{"formula": "low-density amorphous InGaZnO4 (4.75 g/cm³)", "case": "Zn atom (bonded to 4 O; 3.89 Å from the defect) at interstitial H (charge +1; as a hydroxyl; nearest metals Zn at 2.4 Å, Ga at 2.5 Å, Ga at 2.6 Å, In at 2.8 Å and In at 3.0 Å)", "xc": "r2SCAN", "remark": "such values missed their lab check; a learned potential made the glass; includes a lasting rearrangement of the glass", "quadrupole coupling C_Q of ⁶⁷Zn [MHz]": -26.4, "field-gradient asymmetry η": 0.43}